formula  symmetry  method  result
Ca-Y-Pd compound CaYPd4  F-43m  r2SCAN  heat of formation -0.76 eV per atom
As2SSc6Se3  C2/m  r2SCAN  Fermi-level density of states 0.42 per eV per atom
Sc5Ga2As2  Cmce  r2SCAN  T_C 49 K; mean-field transition temperature T_MF 60 K; paramagnetic Curie–Weiss temperature 60 K; magnon bandwidth 233 meV
Rb2PdWS4 (rubidium palladium tungsten sulfide)  Fddd  r²SCAN+rVV10  m_e*[010] 1.6 m_e; electron effective mass along the a axis 2.5 m_e; electron effective mass along [001] 3.5 m_e
Na4Ca2TiP4 (sodium calcium titanium phosphide)  Cc  r²SCAN shifted to the HSE06 gap  long-wavelength refractive index 2.57; optical dielectric constant 6.59; RI at 589 nm 3.01; zero-frequency electronic birefringence Δn(0) 0.059; birefringence value (Δn) at λ = 589 nm 0.107; E_onset (direct absorption, α = 1/μm) 2.34 eV
Fr8CmO6  P-1  r²SCAN+rVV10  M_tot 6 μB per formula unit; saturation magnetisation μ_0M_s 0.16 T
CeEuAl2O6  Imm2  r2SCAN  nearest-neighbour bond length d(Al–O) 1.88 Å; nearest-neighbour bond length d(Ce–O) 2.33 Å; nearest-neighbour bond length d(Eu–O) 2.38 Å
La-Pd-Al compound La4Pd3Al  Pmm2  r2SCAN  heat of formation -0.70 eV per atom